Ba2PbZr3O9 (C2)
functional: r2SCANh
remark: doubtful: it includes the strain energy of another functional's geometry
energy of mixing from PbZrO3 and BaZrO3 in the Amm2 structure: 4.002 meV/atom